DFT results

compound & case & theory & remark & kinetic energy E$_{k}$ of Xe after scattering from the surface [eV] & Xe energy retention on reflection [%] & polar exit angle θ$_{f}$ of scattered Xe, measured from the normal [°] & change in flight direction of the Xe projectile on reflection [°] \\
\hline
clean Pt(111) surface & one impact of a neutral 14.3 eV Xe atom, 45° off normal, 0 K slab, initial line of flight 1.30 and 0.93 Å from two outermost-layer Pt atoms & r²SCAN molecular dynamics & not checked against measurements; one trajectory, not a mean & 7.50 & 52.4 & 52 & 85 \\